Zr5BSb3 (P63/mcm) by r2SCAN+rVV10 -> calculated VBM–CBM gap 0.00 eV
Ba2AsCl (R-3m) by r2SCAN -> net magnetization 0.00 μB per atom